Calculated properties

Crystal & System & Method & Remark & Transition level above valence band of orthorhombic HfO2 (+5/+4) [eV] & Transition level above valence band of orthorhombic HfO2 (+4/+3) [eV] & Transition level above valence band of orthorhombic HfO2 (+3/+2) [eV] \\
\hline
N-decorated V_O near the interface between the (100) face of orthorhombic HfO2 and amorphous SiO2 & 0.3 Å into the orthorhombic HfO2 from interface 1 & HSE06 & one site in one model; a metastable level; the defect moves or rebonds away from this site; includes a wider rearrangement of the stack; this method missed its lab check & 2.31 & 2.20 & 2.18 \\